| crystal | space group | case | theory | calculated band gap [eV] |
|---|---|---|---|---|
| Ag3NbO4 | I-42m | - | M06-2X | 4.87 |
| Hf₂NbAl | Cmcm | - | MN12-SX | 0.00 |
| Ti₂TaSe₂Te₄ | P3m1 | - | DFT-HSE06 | 0.00 |
| Ta₃Nb₂Ru₃ | Cmmm | - | r2SCAN-L | 0.00 |
| FeTa₂TeS₅ | Cm | - | HISS | 0.00 |
| YPd | Pm-3m | - | sX-LDA | 0.00 |
| Cu₇PtAu | Imm2 | biaxial ε_∥ = +0.8%, (100) plane | DFT-r2SCAN | 0.00 |
| FeCo₃Ni₃ | P6₃/m | biaxial ε_∥ = -2.4%, (0001) plane | PBEsol+DMFT | 0.00 |
| Gd2Co2B3C | P1 | at 1.5 GPa | DFT-r2SCAN | 0.00 |
| Ba2SrIrO6 | Fm-3m | - | DFT-HSE06 | 1.55 |
| Hf₂SnTe₆ | C2/m | - | HSE06+D3(BJ) | 0.00 |
| Ca₃RuO₆ | C2/m | in the Ba₃RuO₆ lattice | GAM | 0.00 |